ωB97M-V//ωB97X-D3(BJ) predicts that the gas-phase dissociative ionization e⁻ + CoCp → Co⁺ + Cp + 2 e⁻ (remark: not checked against measurements; unsure, as CCSD(T) disagrees) has a thermochemical threshold energy at 0 K of 10.33 eV.
PBE0-D3(BJ)//ωB97X-D3(BJ) predicts that dissociative attachment (e + SiH → Si⁻ + H, gas phase) (remark: not checked against measurements) has a thermochemical threshold energy at 0 K of 1.53 eV.
B2GP-PLYP-D3(BJ)//ωB97X-D3(BJ) gives the gas-phase dissociative electron attachment e⁻ + TaCl4(OiPr) → TaCl3(OiPr) + Cl⁻ (remark: not checked against measurements) a thermochemical threshold energy at 0 K of 0.53 eV.
r2SCAN-D4//ωB97X-D3(BJ) predicts that the gas-phase dissociative electron attachment e⁻ + WMe4 → WMe3⁻ + CH3 (remark: not checked against measurements) has a thermochemical threshold energy at 0 K of 2.65 eV.
r2SCAN-D4//ωB97X-D3(BJ) predicts that the polar dissociation of an isolated Mn(OH)(CO)₃ molecule to Mn(OH)(CO)₂⁻ and CO⁺ by electron impact (remark: not checked against measurements; the double hybrid and the other functionals disagree; a ground state's spin is unsure) has a thermochemical threshold energy at 0 K of 14.25 eV.
PBE0-D3(BJ)//ωB97X-D3(BJ) gives the gas-phase dissociative ionization e⁻ + GeMe3(NEt2) → GeMe3⁺ + NEt2 + 2 e⁻ (remark: not checked against measurements) a thermochemical threshold energy at 0 K of 9.28 eV.
ωB97M-V//ωB97X-D3(BJ) predicts that the gas-phase ion-pair formation e⁻ + SiCpMe → SiMe⁺ + Cp⁻ + e⁻ (remark: not checked against measurements) has a thermochemical threshold energy at 0 K of 8.07 eV.
r2SCAN-D4//ωB97X-D3(BJ) predicts that gas-phase ion-pair production with cation rearrangement (e⁻ + W(O)H₂ → WH₂⁺ + O⁻ + e⁻) (remark: not checked against measurements) has a thermochemical threshold energy at 0 K of 14.59 eV.